CoCuAl2 (P4/mmm), +1.5% uniaxial strain along [100] by r²SCAN -> electronic density of states near the Fermi level (within about 0.2 eV) 0.288 states/eV per atom, ⟨v_F⟩ 7.385 10⁵ m/s, spin polarisation of the electronic states near the Fermi level -6.88 %, largest atomic spin magnetic moment 0.806 Bohr magnetons
Ta3Mo3C4 (P3m1) by PBE -> volume 12 A^3/atom
cubic HfO2 by GW (G0W0@PBE) -> theoretical minimum direct band gap 5.382 eV [experimental value: HfO2 (phase not stated): smallest direct gap = 5.9 eV]
GaAlSb2 (F-43m) by PBE -> mass per unit volume 4.689 g cm⁻³, average nearest-neighbour interatomic distance 2.693 Å, lattice parameter a 12.45 Å